Calculated properties

Q: What does DFT (LDA) give for K2CuAuCl6 (I4/mmm)?
A: The formation energy per atom is -1.23 eV/atom.

Task: estimate the DFT-HSE06 result for PdAu2AgIn2 (R3m) (remark: doubtful: it includes the strain energy of another functional's geometry).
Answer: formation energy per atom -0.16 eV/atom

Task: estimate the PET-MAD-S 1.6 (machine-learned potential) result for ZnCd4Se2Te3 (Cm).
Answer: formation energy per atom -0.64 eV/atom

Q: What does DFT-r2SCAN give for ZrVTi2Si4 (Pmmm)?
A: The formation energy per atom is -0.43 eV/atom.

Q: What does revTPSS give for TaTi2W3Al2 (C2) (remark: doubtful: it includes the strain energy of another functional's geometry)?
A: The formation energy per atom is -0.12 eV/atom.

Q: What does MACE-MPA-0 (machine-learned potential) give for LaFe2Sn (P63/mmc)?
A: The formation energy per atom is -0.12 eV/atom.

Q: What does AM05 give for AuSO4 (I-4)?
A: The formation energy per atom is -0.64 eV/atom.

Q: What does PBEsol+D3(BJ) give for ordered CdS0.75Se0.25 (Pmn21) (remark: doubtful: it includes the strain energy of another functional's geometry)?
A: The formation energy per atom is -0.62 eV/atom.

Q: What does DFT-PBEsol give for Sr2Rh2Pd (Immm)?
A: The formation energy per atom is -0.27 eV/atom.

Task: estimate the PET-MAD-S 1.6 (machine-learned potential) result for Li2GeF6 (R3).
Answer: formation energy per atom -2.96 eV/atom

Q: What does DFT-r2SCAN give for LaYTi2O6 (P4/mmm)?
A: The formation energy per atom is -3.41 eV/atom.

Task: estimate the MACE-MPA-0 (machine-learned potential) result for Mg2CuHg3O6 (C2/m).
Answer: formation energy per atom -1.23 eV/atom

Q: What does DFT-PBEsol give for Ge2Sn2STe3 (P4/mmm)?
A: The formation energy per atom is -0.17 eV/atom.

Q: What does PET-MAD-S 1.6 (machine-learned potential) give for SbGa4NAs4 (R3m)?
A: The formation energy per atom is -0.18 eV/atom.

Q: What does DFT-PBEsol give for BaSrMgGa2As4 (Cm)?
A: The formation energy per atom is -0.72 eV/atom.

Task: estimate the DFT-PBEsol result for Sr2LaRuO6 (P-1).
Answer: formation energy per atom -2.47 eV/atom